scalar-relativistic ωB97M-V predicts that an isolated neutral W–Os atom pair (lowest state found, impact parameter b = 0, vs. E_cm) (remark: not checked against measurements; lacks spin-orbit coupling, which matters here) has a distance of closest approach (at 1 eV) of 1.726 Å, a distance of closest approach (at 3 eV) of 1.676 Å, a distance of closest approach (at 10 eV) of 1.565 Å, a distance of closest approach (at 30 eV) of 1.410 Å and a distance of closest approach (at 100 eV) of 1.195 Å.
detailed balance with unit sticking on rev-vdW-DF2 gives CH₄ adsorbed on the Rh(111) surface (remark: this method missed its lab check on binding energies) a log10 of the desorption rate constant in s⁻¹ (200 °C) of 11.2, a log10 of the desorption rate constant in s⁻¹ (300 °C) of 11.3 and a log10 of the desorption rate constant in s⁻¹ (400 °C) of 11.3.
DFT (PBEsol) gives wurtzite-type GaN with beryllium substituted on 25% and silicon on 25% of the cation sites (stress-free, Ga₂₄Be₁₂Si₁₂N₄₈ SQS supercell, one configuration) (remark: not checked against measurements) an electromechanical coupling kt² of 0.9 %.
DFT (r2SCAN) predicts that Co at the metal/ceramic-type coincidence boundary joining Rh(111) to the Si-terminated (111) face of 3C-SiC (1 solute per 0.75 nm², 4:3 surface unit cell match, twist angle 30°, SiC strain 0.7% and 0.7%) (remark: this method missed its lab check; an idealized interface, with no sites tried inside the SiC; may not be fully relaxed; the conductor would break within itself first; includes a transfer of charge that parted faces wouldn't have) has a Rice-Wang change in the work of separation per solute atom (negative if embrittling) (solute on the SiC fracture surface) of 0.46 eV and a change in the work of separation per area (solute on the SiC fracture surface) of 0.10 J/m².